DFT results

| formula | symmetry | method | spin-Hall conductivity (SHC) at the r²SCAN level [ħ/e S/cm] | r²SCAN intrinsic SHC for a spin current polarized along its flow direction [ħ/e S/cm] |
|---|---|---|---|---|
| YPb2 | Cmcm | r2SCAN, intrinsic part, bands filled at 300 K | 51 | 450 |
| tetragonal CaPd2Bi2 | P4/nmm | r2SCAN, intrinsic part, bands filled at 300 K | 287 | 301 |
| cubic KPtAs | P213 | r2SCAN, intrinsic part, bands filled at 300 K | 305 | 24 |
| tetragonal LaAgBi2 | P4/nmm | r2SCAN, intrinsic part, bands filled at 300 K | 36 | 11 |
| orthorhombic Pd2PtH2 | Imm2 | r2SCAN, intrinsic part, bands filled at 300 K | 551 | 280 |
| tetragonal SrPd2Ge2 | I4/mmm | r2SCAN, intrinsic part, bands filled at 300 K | 57 | 92 |
| cubic YIrH3 | Pm-3m | r2SCAN, intrinsic part, bands filled at 300 K | 195 | 0 |